h-boron nitride, N on the B site, at the measured lattice, charge +1, spin 1/2, about D3h symmetry, nucleus: B with 3 N at 1.42 to 1.48 Å, 2.5 Å from the atom with the most spin, mean of 6 alike by HSE06 (remark: in a test radical the isotropic part was over 25% off the all-electron value) => ¹¹B Fermi contact term A_iso -3.62 MHz, ¹¹B anisotropic hyperfine constant b (A∥ = a + 2b) 0.80 MHz